Simulation summary

As1 In5 P3 Sb1 [Cm], neutral vacancy on the indium sublattice (next to 2 As, 1 P and 1 Sb), 30-atom cell, from the pure elements / r²SCAN / ΔE$_f$: 2.64 eV
RuCuZn2 [C2/m], neutral Ru vacancy, 36-atom cell, from the pure elements / HSE06 (remark: doubtful: it includes the strain energy of another functional's geometry) / ΔE$_f$: 0.93 eV
Mg2 Sc1 Y3 [P4/mmm], neutral vacancy on the yttrium sublattice (next to 8 Mg and 6 Y), 54-atom cell, from the pure elements / WC (remark: doubtful: it includes the strain energy of another functional's geometry) / ΔE$_f$: 1.70 eV
Al1 Au3 Ca2 Zn4 [P$\bar{4}$m2], neutral aluminum on the gold site (8-fold site), 30-atom cell, from the pure elements / optB88-vdW (remark: doubtful: it includes the strain energy of another functional's geometry) / ΔE$_f$: 0.48 eV
La2 Ni9 Sr1 [R$\bar{3}$m], neutral strontium on the lanthanum site, 36-atom cell, from the pure elements / r²SCAN (remark: doubtful) / ΔE$_f$: 1.17 eV
Nb1 Pt2 S8 Sn1 [C2/m], neutral vacancy on the sulfur sublattice (site 3 of 4), 24-atom cell, from the pure elements / HSE06 (remark: doubtful: it includes the strain energy of another functional's geometry) / ΔE$_f$: 2.17 eV
F11 Na1 Ti1 Zr2 [C2/m], neutral vacancy on the fluorine sublattice (site 2 of 5), 30-atom cell, from the pure elements / PBEsol / ΔE$_f$: 5.81 eV
Pd2 Sn1 Y1 [P6$_3$/mmc], neutral tin on the palladium site, 32-atom cell, from the pure elements / r2SCAN+SOC (remark: doubtful: it includes the strain energy of another functional's geometry) / ΔE$_f$: 1.32 eV
Sr2Cu4AsSb3 [P-4m2], neutral As-on-Sb antisite (4-fold site), 30-atom cell, from the pure elements / HSE06 (remark: doubtful: it includes the strain energy of another functional's geometry) / ΔE$_f$: -0.14 eV
RbK3Na2Bi2 [P3m1], neutral K vacancy (next to 4 Bi, 1 K, 3 Na and 3 Rb), 32-atom cell, from the pure elements / LDA (remark: doubtful: it includes the strain energy of another functional's geometry) / ΔE$_f$: 1.42 eV
Al1 Ca5 Mg4 [P4/mmm], neutral vacancy on the calcium sublattice (site 1 of 3), 40-atom cell, from the pure elements / PET-OMAD-S (machine-learned potential) / ΔE$_f$: 1.34 eV
Al1 Pd5 Pt2 [Pbam], neutral palladium on the aluminum site, 32-atom cell, from the pure elements / PET-OMat-S (machine-learned potential) / ΔE$_f$: 2.64 eV
Ti2Zr2MoC5 [R3m], neutral C vacancy (site 3 of 5), 40-atom cell, from the pure elements / r2SCAN+rVV10 / ΔE$_f$: 1.36 eV
Ge3 Ir4 La2 Ti1 [P$\bar{4}$m2], neutral hydrogen at an interstitial site, 30-atom cell, from the pure elements / MACE-MPA-0 (machine-learned potential) / ΔE$_f$: -0.39 eV
Hf5 Se7 Te3 [P3m1], neutral vacancy on the tellurium sublattice (site 3 of 3), 45-atom cell, from the pure elements / r2SCAN+SOC (remark: doubtful: it includes the strain energy of another functional's geometry) / ΔE$_f$: 2.82 eV
C3 Mo2 Ti2 [R$\bar{3}$m], neutral vacancy on the titanium sublattice, 28-atom cell, from the pure elements / r2SCAN+D3(BJ)-ATM / ΔE$_f$: 7.53 eV
In4 S1 Se3 [R3m], neutral indium on the selenium site (site 1 of 3), 32-atom cell, from the pure elements / HSE06+D3(BJ) (remark: doubtful: it includes the strain energy of another functional's geometry) / ΔE$_f$: 3.44 eV
Hf1 O4 Ti1 [Pnc2], neutral hafnium on the titanium site, 24-atom cell, from the pure elements / r²SCAN / ΔE$_f$: -1.19 eV
Al2 Ca1 S2 Se2 [Cccm], neutral vacancy on the sulfur sublattice, 56-atom cell, from the pure elements / HSE06 / ΔE$_f$: 3.64 eV
Ge2 Nb1 Sb2 Zr1 [P4mm], neutral niobium on the zirconium site, 24-atom cell, from the pure elements / OFR2 (remark: doubtful: it includes the strain energy of another functional's geometry) / ΔE$_f$: 0.99 eV
Na2BeGeSe4 [I-4], neutral Se-on-Na antisite (site 2 of 2), 32-atom cell, from the pure elements / PBEsol (remark: doubtful) / ΔE$_f$: 3.44 eV
Rb2ReFCl5 [I4mm], neutral Re vacancy, 36-atom cell, from the pure elements / HSE06 (remark: doubtful: it includes the strain energy of another functional's geometry) / ΔE$_f$: 9.41 eV
Ca2 Ga3 Mn1 Pt4 [P$\bar{4}$m2], neutral nitrogen at an interstitial site, 30-atom cell, from the pure elements / r²SCAN / ΔE$_f$: 0.84 eV
Nb1 Ti1 Zn2 [P4/mmm], neutral nitrogen at an interstitial site, 32-atom cell, from the pure elements / r²SCAN / ΔE$_f$: -1.83 eV